{"compound": "(10-10) CoAl5 surface", "space_group": "P-3m1, trigonal", "system": "9.7 Å thick layer", "method": "HSE06 hybrid DFT", "remark": "doubtful: it includes the strain energy of another functional's geometry", "surface energy σ [J/m2]": 1.0}
{"compound": "(101) Zr4CoAg surface", "space_group": "P4/mcc, tetragonal", "system": "8.3 Å thick layer", "method": "r2SCAN+rVV10", "surface energy σ [J/m2]": 1.9}
{"compound": "(010) Al2MnWO8 surface", "space_group": "Cmmm, orthorhombic", "system": "9.7 Å thick layer", "method": "r2SCAN meta-GGA", "surface energy σ [J/m2]": 0.5}
{"compound": "(010) HfZr4CN4 surface", "space_group": "Imm2, orthorhombic", "system": "4.6 Å thick layer", "method": "r2SCAN+SOC", "remark": "doubtful: it includes the strain energy of another functional's geometry", "surface energy σ [J/m2]": 1.7}
{"compound": "Zr3CoGe2", "space_group": "Pnma", "system": "(001) surface, 10.4 Å film", "method": "DFT (PBEsol)", "surface energy σ [J/m2]": 1.9}
{"compound": "(110) BaYIn2 surface", "space_group": "P4/mmm, tetragonal", "system": "13.8 Å thick layer", "method": "DFT (PBEsol)", "surface energy σ [J/m2]": 0.7}
{"compound": "(110) Sc3BC3 surface", "space_group": "P4/mmm, tetragonal", "system": "9.3 Å thick layer", "method": "HSE06 hybrid DFT", "remark": "doubtful: it includes the strain energy of another functional's geometry", "surface energy σ [J/m2]": 1.2}
{"compound": "(001) PtSbSe surface", "space_group": "P2_13, cubic", "system": "6.3 Å thick layer", "method": "HSE06 hybrid DFT", "remark": "doubtful: it includes the strain energy of another functional's geometry", "surface energy σ [J/m2]": 0.5}
{"compound": "ferruccite (NaBF4)", "space_group": "Cmcm", "system": "(100) surface, 3.4 Å film", "method": "r2SCAN meta-GGA", "surface energy σ [J/m2]": 0.2}
{"compound": "(101) gamma-CuTi-type TiAg surface", "system": "13.5 Å thick layer", "method": "DFT (PBEsol)", "surface energy σ [J/m2]": 1.9}
{"compound": "(110) Zn3Al surface", "space_group": "P4/mmm, tetragonal", "system": "9.8 Å thick layer", "method": "DFT-LDA", "remark": "doubtful: it includes the strain energy of another functional's geometry", "surface energy σ [J/m2]": 1.2}
{"compound": "(101) VMo2B2 surface", "space_group": "P4/mbm, tetragonal", "system": "9.6 Å thick layer", "method": "HSE06 hybrid DFT", "remark": "doubtful: it includes the strain energy of another functional's geometry", "surface energy σ [J/m2]": 3.8}
{"compound": "Fr3IrF6", "space_group": "Fm-3m", "system": "(110) surface, 10.2 Å film", "method": "r2SCAN+D3(BJ)", "surface energy σ [J/m2]": 0.3}
{"compound": "(010) ordered Mg0.2Cd0.8Se surface", "space_group": "Cm, monoclinic", "system": "6.4 Å thick layer", "method": "r2SCAN+D4", "remark": "doubtful: it includes the strain energy of another functional's geometry", "surface energy σ [J/m2]": 0.5}
{"compound": "ScZrIn", "space_group": "P63/mmc", "system": "(10-10) surface, 4.3 Å film", "method": "HSEsol+SOC", "remark": "doubtful: it includes the strain energy of another functional's geometry", "surface energy σ [J/m2]": 1.6}
{"compound": "(001) Cu5Zn6 surface", "space_group": "Immm, orthorhombic", "system": "11.3 Å thick layer", "method": "HSE06 hybrid DFT", "remark": "doubtful: it includes the strain energy of another functional's geometry", "surface energy σ [J/m2]": 1.1}
{"compound": "Rh3Ni", "space_group": "I4/mmm", "system": "(100) surface, 7.4 Å film", "method": "PET-OMat-S (machine-learned potential)", "surface energy σ [J/m2]": 2.3}
{"compound": "(001) CsAuTeSe2 surface", "space_group": "C2/c, monoclinic", "system": "14.5 Å thick layer", "method": "PET-OMat-S (machine-learned potential)", "surface energy σ [J/m2]": 0.1}
{"compound": "(10-10) In5Bi surface", "space_group": "R32, rhombohedral", "system": "9.9 Å thick layer", "method": "HSE12s", "remark": "doubtful: it includes the strain energy of another functional's geometry", "surface energy σ [J/m2]": 0.3}
{"compound": "(100) BeZn3Te4 surface", "space_group": "I-42m, tetragonal", "system": "8.9 Å thick layer", "method": "HISS", "remark": "doubtful: it includes the strain energy of another functional's geometry", "surface energy σ [J/m2]": 0.9}
{"compound": "(110) Sc2CuSe surface", "space_group": "Cmcm, orthorhombic", "system": "10.8 Å thick layer", "method": "HISS", "remark": "doubtful: it includes the strain energy of another functional's geometry", "surface energy σ [J/m2]": 1.3}
{"compound": "(11-20) delafossite ScCuO2 surface", "space_group": "R-3m, rhombohedral", "system": "6.4 Å thick layer", "method": "r2SCAN meta-GGA", "surface energy σ [J/m2]": 1.1}
{"compound": "(010) Ca6S5 surface", "space_group": "C2/m, monoclinic", "system": "17.9 Å thick layer", "method": "r2SCAN meta-GGA", "surface energy σ [J/m2]": 1.0}
{"compound": "(10-10) Zn2Al7 surface", "space_group": "P-31m, trigonal", "system": "4.2 Å thick layer", "method": "DFT (PBEsol)", "surface energy σ [J/m2]": 1.1}
{"compound": "Sr2Au3Al6", "space_group": "P-62m", "system": "(10-10) surface, 13.7 Å film", "method": "HSE06 hybrid DFT", "remark": "doubtful: it includes the strain energy of another functional's geometry", "surface energy σ [J/m2]": 1.0}
{"compound": "(101) Cr2Rh3Zn surface", "space_group": "P4/mmm, tetragonal", "system": "8.5 Å thick layer", "method": "HSE06 hybrid DFT", "remark": "doubtful: it includes the strain energy of another functional's geometry", "surface energy σ [J/m2]": 2.0}
{"compound": "RuNbO4", "space_group": "I41md", "system": "(110) surface, 7.2 Å film", "method": "r2SCAN meta-GGA", "surface energy σ [J/m2]": 1.4}
{"compound": "CaMg2Y3", "space_group": "P4/mmm", "system": "(110) surface, 5.3 Å film", "method": "PET-OMAD-S (machine-learned potential)", "surface energy σ [J/m2]": 0.8}
{"compound": "(10-10) CaCuBi surface", "space_group": "P-62m, hexagonal", "system": "6.2 Å thick layer", "method": "DFT (PBEsol)", "surface energy σ [J/m2]": 0.9}
{"compound": "YScIr", "space_group": "Pnma", "system": "(001) surface, 12.8 Å film", "method": "r2SCAN meta-GGA", "surface energy σ [J/m2]": 1.2}
{"compound": "(100) AlB2As3 surface", "space_group": "I-4m2, tetragonal", "system": "7.1 Å thick layer", "method": "rSCAN", "remark": "doubtful: it includes the strain energy of another functional's geometry", "surface energy σ [J/m2]": 1.0}
{"compound": "(11-20) ordered Rb2S0.5Se0.5 surface", "space_group": "R-3m, rhombohedral", "system": "8.3 Å thick layer", "method": "PBEsol+D3", "remark": "doubtful: it includes the strain energy of another functional's geometry", "surface energy σ [J/m2]": 0.4}